Calculated properties

According to rev-vdW-DF2, the surface reaction Mo(CO)2_ads → Mo(CO)_ads + CO_ads on Mo(321) with a N precoverage of 10.8 × 10¹⁴ atoms/cm² (1.11 nm² cell) (remark: this method missed its lab check on clean surfaces' barriers; the layer has a lower arrangement that the search missed; the surface itself rearranges; the layer rearranges into a higher form than its reference, and a lower one may exist; the search may have missed a lower arrangement of the layer; only an estimate, as no saddle converged) has a TS energy shift, covered minus clean surface, gas-referenced of 1.36 eV.
At the r2SCAN+rVV10//rev-vdW-DF2 level, the reaction Ru(chd)(CO)3* → Ru(CO)3* + chd* on Ru(0001) precovered with 3.8 NH per nm² (1.59 nm² cell, chd: 1,3-cyclohexadiene) (remark: the same calculation in rev-vdW-DF2 missed its lab check on clean surfaces' barriers; the barrier may be too high, as the path starts above the reactants' lowest state; only an estimate, as no saddle converged; the clean surface's value is doubtful) shows a TS energy shift, covered minus clean surface, gas-referenced of 1.53 eV.
At the optB88-vdW//rev-vdW-DF2 level, the elementary step HCOOH* → HCOO* + H* on CO-covered Rh(111) with 9.9 preadsorbed CO per nm² (1.01 nm² cell) (remark: the same calculation in rev-vdW-DF2 missed its lab check on clean surfaces' barriers; the barrier may be too high, as the path starts above the reactants' lowest state; the clean surface's value is doubtful) shows a TS energy shift, covered minus clean surface, gas-referenced of 0.36 eV.
According to r2SCAN+rVV10//rev-vdW-DF2, the reaction N2H4* + F* → NH2NH* + HF* on Ir(111) precovered with 11.6 F per nm² (1.03 nm² cell) (remark: the same calculation in rev-vdW-DF2 missed its lab check on clean surfaces' barriers) has a TS energy shift, covered minus clean surface, gas-referenced of -2.02 eV.
At the r2SCAN+rVV10//rev-vdW-DF2 level, the reaction SiI* + H* → HI* + Si* on Si-terminated tetragonal MoSi2(112) precovered with 7.3 Si per nm² (1.24 nm² cell) (remark: the same calculation in rev-vdW-DF2 missed its lab check on clean surfaces' barriers; the search may have missed a lower arrangement of the layer; only an estimate, as no saddle converged; the clean surface's value is doubtful) shows a TS energy shift, covered minus clean surface, gas-referenced of 1.37 eV.
At the RPBE//rev-vdW-DF2 level, the splitting of Al(CH3)3* into Al(CH3)2* and CH3* on the aluminum-terminated (001) face of theta-CuAl2 after preadsorption of 8.2 chlorine atoms per square nanometer (1.46 nm² cell) (remark: the surface itself rearranges; the layer rearranges into a higher form than its reference, and a lower one may exist; it binds differently on the clean surface) shows a TS energy shift, covered minus clean surface, gas-referenced of 1.32 eV.
According to rev-vdW-DF2, the reaction Ni(CH2CHCH2)(Cp)* → Ni(CH2CHCH2)* + (Cp)* on Al/Ni-terminated NiAl(110) precovered with 12.8 Al per nm² (0.94 nm² cell) (remark: this method missed its lab check on clean surfaces' barriers; DFT didn't follow the whole path; it binds differently on the clean surface; the clean surface's value is doubtful) has a TS energy shift, covered minus clean surface, gas-referenced of -0.92 eV.